Computed values

Ag5GaAs (P4/mmm, tetragonal) was studied in TPSS, where its density of states within about 0.2 eV of the Fermi level equals 0.318 states/eV per atom. RhCu7 (Fm-3m, cubic) (-1% (001) biaxial strain) was studied in r2SCAN, where its density of states within about 0.2 eV of the Fermi level equals 0.429 states/eV per atom, its energy relative to the unstrained cell equals 1.103 meV/atom and its mean in-plane stress, positive in tension equals -1.587 GPa. Hf4AgIn3 (I4/mmm, tetragonal) (+3% (100) biaxial strain) was studied in optB88-vdW, where its density of states within about 0.2 eV of the Fermi level equals 0.799 states/eV per atom. Within MS1, V4AlSn (I422, tetragonal) (at the lattice parameters of Ta4AlSn) is found to have a density of states within about 0.2 eV of the Fermi level of 1.016 states/eV per atom.